DFT results

compound; space group; functional; result
Rb2HfF6; P-3m1, no. 164; r²SCAN shifted to the HSE06 gap; "refractive index at long wavelengths 1.48; electronic permittivity 2.18; refractive index at 589 nm 1.48; birefringence at long wavelengths 0.016; birefringence at 589 nm 0.017; Abbe number 97"
C20H20Cu5N6O14; P-1, no. 2; r²SCAN+rVV10 shifted to the HSE06 gap; "refractive index at long wavelengths 1.75; electronic permittivity 3.06; refractive index at 589 nm 1.78; birefringence at long wavelengths 0.296; birefringence at 589 nm 0.326; Abbe number 29"
LiBaBi; P63/mmc, no. 194; r²SCAN shifted to the HSE06 gap+SOC; "refractive index at long wavelengths 3.27; electronic permittivity 10.7; refractive index at 589 nm 4.06; birefringence at long wavelengths 0.290; birefringence at 589 nm 0.510; onset of direct absorption at 1 per μm 0.72 eV"
C4H16Cl4N2O2Pd; P21/c, no. 14; r²SCAN+rVV10 shifted to the HSE06 gap; "refractive index at long wavelengths 1.72; electronic permittivity 2.94; refractive index at 589 nm 1.75; birefringence at long wavelengths 0.079; birefringence at 589 nm 0.092; Abbe number 28"
Li2InAsS4; Imma, no. 74; r²SCAN shifted to the HSE06 gap; "refractive index at long wavelengths 2.98; electronic permittivity 8.86; refractive index at 589 nm 3.35; birefringence at long wavelengths 0.136; birefringence at 589 nm 0.235; onset of direct absorption at 1 per μm 2.66 eV"
CdIn2NpCl8; P2/m; r²SCAN+rVV10 shifted to the HSE06 gap; "refractive index at long wavelengths 2.04; electronic permittivity 4.18; refractive index at 589 nm 2.18; birefringence at long wavelengths 0.206; birefringence at 589 nm 0.348; onset of direct absorption at 1 per μm 1.79 eV"
RbScO2; P63/mmc; r²SCAN shifted to the HSE06 gap; "refractive index at long wavelengths 1.89; electronic permittivity 3.57; refractive index at 589 nm 1.92; birefringence at long wavelengths 0.073; birefringence at 589 nm 0.078; Abbe number 40"
TlAgSr2Br6; R3, no. 146; r²SCAN+rVV10 shifted to the HSE06 gap; "refractive index at long wavelengths 1.86; electronic permittivity 3.48; refractive index at 589 nm 1.91; birefringence at long wavelengths 0.016; birefringence at 589 nm 0.017; Abbe number 24"
GdAg2InO4; P-3m1, no. 164; r²SCAN shifted to the HSE06 gap; "refractive index at long wavelengths 2.15; electronic permittivity 4.61; refractive index at 589 nm 2.24; birefringence at long wavelengths 0.077; birefringence at 589 nm 0.100; onset of direct absorption at 1 per μm 3.24 eV"
HoBi2O4Br; P4/mmm, no. 123; r²SCAN shifted to the HSE06 gap; "refractive index at long wavelengths 2.27; electronic permittivity 5.16; refractive index at 589 nm 2.36; birefringence at long wavelengths 0.088; birefringence at 589 nm 0.091; onset of direct absorption at 1 per μm 3.06 eV"
Tl3IrF7; Cm, no. 8; r²SCAN+rVV10 shifted to the HSE06 gap; "refractive index at long wavelengths 1.91; electronic permittivity 3.66; refractive index at 589 nm 2.02; birefringence at long wavelengths 0.139; birefringence at 589 nm 0.537; onset of direct absorption at 1 per μm 1.62 eV"
Bi2OSe2; P4/nmm, no. 129; r²SCAN+rVV10 shifted to the HSE06 gap; "refractive index at long wavelengths 4.02; electronic permittivity 16.2; refractive index at 589 nm 4.09; birefringence at long wavelengths 1.110; birefringence at 589 nm 0.757; onset of direct absorption at 1 per μm 1.11 eV"
MgZnO2; P3m1, no. 156; r²SCAN shifted to the HSE06 gap; "refractive index at long wavelengths 1.84; electronic permittivity 3.39; refractive index at 589 nm 1.88; birefringence at long wavelengths 0.050; birefringence at 589 nm 0.055; Abbe number 26"
AgZnIrF6; P-31c, no. 163; r²SCAN shifted to the HSE06 gap; "refractive index at long wavelengths 1.64; electronic permittivity 2.69; refractive index at 589 nm 1.66; birefringence at long wavelengths 0.032; birefringence at 589 nm 0.033; Abbe number 39"
AcMgGeCl; R-3m, no. 166; r²SCAN+rVV10 shifted to the HSE06 gap; "refractive index at long wavelengths 3.11; electronic permittivity 9.66; refractive index at 589 nm 4.42; birefringence at long wavelengths 0.190; birefringence at 589 nm 0.054; onset of direct absorption at 1 per μm 1.66 eV"
CuCoP2O7; P1; r²SCAN+U shifted to the HSE06 gap; "refractive index at long wavelengths 1.76; electronic permittivity 3.11; refractive index at 589 nm 1.81; birefringence at long wavelengths 0.134; birefringence at 589 nm 0.171; Abbe number 19"
Mn3FeCl8; C2/m, no. 12; r²SCAN+U+rVV10 shifted to the HSE06 gap; "refractive index at long wavelengths 1.84; electronic permittivity 3.39; refractive index at 589 nm 1.87; birefringence at long wavelengths 0.055; birefringence at 589 nm 0.060; Abbe number 38"
MnPtO4; P21/c, no. 14; r²SCAN+U shifted to the HSE06 gap; "refractive index at long wavelengths 3.00; electronic permittivity 9.00; refractive index at 589 nm 3.49; birefringence at long wavelengths 0.166; birefringence at 589 nm 0.219; onset of direct absorption at 1 per μm 1.81 eV"
K6TcF12; P-1, no. 2; r²SCAN shifted to the HSE06 gap; "refractive index at long wavelengths 1.54; electronic permittivity 2.37; refractive index at 589 nm 1.39; birefringence at long wavelengths 0.209; birefringence at 589 nm 0.206; onset of direct absorption at 1 per μm 1.50 eV"
CaCuP4O12; C2/c, no. 15; r²SCAN shifted to the HSE06 gap; "refractive index at long wavelengths 1.58; electronic permittivity 2.48; refractive index at 589 nm 1.59; birefringence at long wavelengths 0.053; birefringence at 589 nm 0.060; Abbe number 61"
Zn2BrCl3; Pmm2, no. 25; r²SCAN+rVV10 shifted to the HSE06 gap; "refractive index at long wavelengths 1.81; electronic permittivity 3.26; refractive index at 589 nm 1.84; birefringence at long wavelengths 0.028; birefringence at 589 nm 0.032; Abbe number 38"
Ba2PrRuO6; C2/m; r²SCAN shifted to the HSE06 gap; "refractive index at long wavelengths 2.24; electronic permittivity 5.02; refractive index at 589 nm 2.37; birefringence at long wavelengths 0.026; birefringence at 589 nm 0.044; onset of direct absorption at 1 per μm 2.98 eV"
C18H12O14Yb2; P-1, no. 2; r²SCAN+rVV10 shifted to the HSE06 gap; "refractive index at long wavelengths 1.64; electronic permittivity 2.69; refractive index at 589 nm 1.66; birefringence at long wavelengths 0.150; birefringence at 589 nm 0.161; Abbe number 47"
CuZrF6; I4/mmm, no. 139; r²SCAN shifted to the HSE06 gap; "refractive index at long wavelengths 1.41; electronic permittivity 2.00; refractive index at 589 nm 1.42; birefringence at long wavelengths 0.009; birefringence at 589 nm 0.012; Abbe number 73"